First-principles data

We ran r2SCAN+rVV10 on BaAl2SnS6 (space group C2/c) (remark: without LO-TO splitting) and found that its maximum zone-center phonon frequency (no LO-TO splitting) is 492 cm⁻¹.
When KP4N7 (space group No. 62) (temperature: 600 K) is calculated with DFT (r2SCAN), the lattice thermal conductivity κL is 5.0 W m⁻¹ K⁻¹, the kL (no isotope scattering) is 5.1 W m⁻¹ K⁻¹, the lattice contribution to the thermal conductivity with 100 nm grains is 4.2 W m⁻¹ K⁻¹, the lattice heat diffusivity is 1.7 mm²/s, the volumetric heat capacity at constant volume is 2.89 MJ/(m³ K) and the Cv-weighted anharmonic phonon linewidth as % of frequency is 1.9.
When SrLa2O4 (space group Fd-3m) (at 300 K) is calculated with DFT (r2SCAN), the upper cut-off frequency enclosing 50% of the integrated spectral thermal conductivity κ(ω) for 100 nm grains is 61 cm⁻¹ and the upper cut-off frequency enclosing 90% of the integrated spectral thermal conductivity κ(ω) for 100 nm grains is 141 cm⁻¹.
We ran r2SCAN+rVV10 and r2SCAN on Ag2ZnSiTe4 (space group I-4) and found that its elastic constant C16 is -0.1 GPa.